Computed values

Calculations on an O vacancy near the amorphous Al₂O₃/β-Ga₂O₃(2̄01) interface (3.1 Å into the β-Ga2O3 from interface 2, at a site bonded to 3 Ga) with HISS (remark: one site in one model; shallow levels aren't counted) yield a stable charge with the Fermi level at the VBM of β-Ga2O3 of 2 e and a stable charge with the Fermi level at the CBM of β-Ga2O3 of 0.00 e.